At the rev-vdW-DF2 on r²SCAN+rVV10 geometries level, the reaction Ga-O + H2O → Ga-OH + H-O of one molecule with one Ga-O bond in amorphous InGaZnO4 (at one 1.87 Å bond picked as typical, with the attacked Ga bonded to 5 O, and the leaving O to 1 Ga, 2 Zn and 1 In at angles of 103°, 106° and 131° to the bond) (remark: barely checked against measurements; a learned potential made the glass; other bonds change too; probably about 0.2 eV too low, to judge by coupled cluster on molecules; the search is unsure in glasses with a metal; the attacked bond doesn't fully break) shows an energy of the activated complex relative to the free gas and the bare glass of 1.24 eV.
At the PBE0-D3(BJ) on r²SCAN+rVV10 geometries level, the reaction Si-O + NH3 → Si-NH2 + H-O of one molecule with one Si-O bond in non-crystalline CaMgSi2O6 (at one 1.6 Å bond picked as typical, with the attacked Si bonded to 4 O, and the leaving O to 1 Si, 1 Mg and 1 Ca at angles of 118° and 144° to the bond) (remark: barely checked against measurements; a learned potential made the glass; other bonds change too; probably about 0.2 eV too low, to judge by coupled cluster on molecules; the search is unsure in glasses with a metal; leaves out any barrier to the bond's final parting) shows an energy of the activated complex relative to the free gas and the bare glass of 1.96 eV.
According to r²SCAN+rVV10, the etch step (*Ge)(*GeH)2Ge(NH2) + HCl(g) → (*Ge)(*GeH)GeCl(NH2) + *GeH2 (HCl breaking the Ge-Ge chain bond) on Ge(110), with one H on each top Ge atom (1.36 nm² cell) (remark: this method missed its lab check on barriers; a higher saddle may lie on the way) has an energy of the transition state with respect to the infinitely separated reactants of 1.34 eV and an activation energy of the reverse reaction of 0.58 eV.
According to rev-vdW-DF2//r²SCAN+rVV10, the etch step (*Si)2SiBr2 + Br(g) → (*Si)SiBr3 + *Si• (Br• breaking the Si-Si back bond; once the site has reacted with 1 HBr) on Si(100)-(2×1), with one H on each dimer atom (1.18 nm² cell) (remark: r2SCAN+rVV10 missed its lab check on barriers; a barrierless path may exist; a structure isn't fully relaxed; its electronic state is in doubt; semilocal DFT tends to lower or remove radicals' barriers; the path was followed in a higher electronic state; without the halogen atom's spin-orbit coupling) has an ETS − E_separated reactants of -1.21 eV.
At the rev-vdW-DF2 on r²SCAN+rVV10 geometries level, the reaction Si-C + HCl → Si-Cl + H-C of one molecule with one Si-C bond in amorphous Si40C44H60 (SiC:H, [H] = 42 at.%) (at one 1.88 Å bond picked as typical, with the attacked Si bonded to 4 C, and the leaving C to 2 H and 2 Si at angles of 107°, 108° and 111° to the bond) (remark: barely checked against measurements; the glass is a bond-switching model; probably about 0.2 eV too low, to judge by coupled cluster on molecules) shows an energy of the activated complex relative to the free gas and the bare glass of 1.94 eV and a barrier to reaction from the molecule's energetically most favourable state beside the bond of 2.24 eV.
At the HSE06-D3(BJ)//r²SCAN+rVV10 level, the reaction O-InEt2* + O3 → O-InEt(OOOEt)* (oxidant's insertion; following O-H* + InEt3 → O-InEt2* + C2H6; the grafted In is bonded to one O and one OH of the surface) on α-cristobalite SiO2(101) with 4.9 single silanols per nm² (1.63 nm² cell) (remark: not checked against measurements; its electronic state is in doubt; one determinant describes ozone poorly) shows an ETS − E(separated reactants) of -0.66 eV and a reverse reaction barrier of 2.44 eV.
At the PBE0-D3(BJ) on r²SCAN+rVV10 geometries level, the reaction Si-O + HCl → Si-Cl + H-O of one molecule with one Si-O bond in non-crystalline Al2SiO5 (at one 1.61 Å bond picked as typical, with the attacked Si bonded to 4 O, and the leaving O to 2 Si at an angle of 144° to the bond) (remark: barely checked against measurements; a learned potential made the glass; other bonds change too; probably about 0.2 eV too low, to judge by coupled cluster on molecules; the search is unsure in glasses with a metal; includes a lasting rearrangement of the glass) shows an energy of the activated complex relative to the free gas and the bare glass of 2.40 eV.
According to HSE06-D3(BJ)//r²SCAN+rVV10, the ligand transfer F* + GaCl3 → Cl* + GaFCl2, which hands Cl to a top In atom (originally bonded to 3 O and 3 F) on fluorinated bixbyite In2O3(111), with 3.4 F per nm² (1.78 nm² cell) (remark: r2SCAN+rVV10 missed its lab check on barriers; a higher saddle may lie on the way) has an ETS − E_separated reactants of -1.06 eV and an ETS − E_products(ads) of 1.45 eV.